Compound & Space group & Case & Theory & Result & measured \\
\hline
Li2TaNbO6 & R3 & - & PBE0@PBE & computed lowest direct bandgap 6.166 eV & - \\
ReWS4 & P-6m2 & on the lattice of TaWS4 & PBE+D3(BJ) & total magnetic moment per atom 0.1 μB/atom & - \\
Ba3TaTi2O9 & P4/mmm & at 3 GPa & DFT (r2SCAN) & average DOS within approximately ±0.4 eV of the Fermi level 0.188 states/eV per atom & - \\
wurtzite zinc monoselenide & P63mc & - & PBE+D3(BJ) & formation energy from the elements -0.7 eV per atom & ZnSe (stilleite, F-43m): formation enthalpy -163 kJ/mol \\